DFT results

Ir⁻ + H channel of DEA to gaseous IrH; B2GP-PLYP-D3(BJ)//ωB97X-D3(BJ) (remark: not checked against measurements); thermochemical threshold energy at 0 K 1.45 eV
gas-phase ion-pair formation e⁻ + Si(NHMe) → Si⁻ + NHMe⁺ (rearranged) + e⁻; B2GP-PLYP-D3(BJ)//ωB97X-D3(BJ) (remark: not checked against measurements); thermochemical threshold energy at 0 K 8.85 eV
the gas-phase ion-pair formation e⁻ + SnH2Et2 → SnHEt2⁺ + H⁻ + e⁻; CCSD(T)//ωB97X-D3(BJ) (remark: not checked against measurements); thermochemical threshold energy at 0 K 9.06 eV
gas-phase ion-pair formation e⁻ + InMe2(OH2) → InMe2⁻ + H2O⁺ + e⁻; PBE0-D3(BJ)//ωB97X-D3(BJ) (remark: not checked against measurements); thermochemical threshold energy at 0 K 11.52 eV
the gas-phase dissociative ionization e⁻ + GeMe2(NH2)2 → GeMe2(NH2) + NH2⁺ + 2 e⁻; r2SCAN-D4//ωB97X-D3(BJ) (remark: not checked against measurements); thermochemical threshold energy at 0 K 14.54 eV
gas-phase ion-pair dissociation e⁻ + HfI3 → HfI2⁺ + I⁻ + e⁻; ωB97M-V//ωB97X-D3(BJ) (remark: not checked against measurements); thermochemical threshold energy at 0 K 7.97 eV
gas-phase dissociative electron attachment e⁻ + AsH2(OSiMe3) → AsH(OSiMe3)⁻ + H; CCSD(T)//ωB97X-D3(BJ) (remark: not checked against measurements); thermochemical threshold energy at 0 K 1.74 eV
gas-phase dissociative ionization e⁻ + CH2NHMe → NHMe + CH2⁺ + 2 e⁻, parent molecule: methylaminomethyl radical; CCSD(T)//ωB97X-D3(BJ) (remark: not checked against measurements); thermochemical threshold energy at 0 K 14.53 eV
the gas-phase dissociative ionization e⁻ + Rh(Me-amd)(CO) → Rh(Me-amd) + CO⁺ + 2 e⁻, Me-amd: N,N'-dimethylacetamidinato; ωB97M-V//ωB97X-D3(BJ) (remark: not checked against measurements; a ground state's spin is unsure); thermochemical threshold energy at 0 K 16.37 eV
the gas-phase dissociative electron attachment e⁻ + ZrFCl3 → ZrFCl2⁻ + Cl; r2SCAN-D4//ωB97X-D3(BJ) (remark: not checked against measurements; a ground state's spin is unsure); thermochemical threshold energy at 0 K 3.94 eV
gas-phase dissociative ionization e⁻ + MoOCl(OtBu) → MoOCl + OtBu⁺ (rearranged) + 2 e⁻; PBE0-D3(BJ)//ωB97X-D3(BJ) (remark: not checked against measurements); thermochemical threshold energy at 0 K 10.05 eV
gas-phase dissociative ionization e⁻ + FeCp(CO)2 → FeCp(CO)⁺ + CO + 2 e⁻; r2SCAN-D4//ωB97X-D3(BJ) (remark: not checked against measurements; a ground state's spin is unsure); thermochemical threshold energy at 0 K 9.38 eV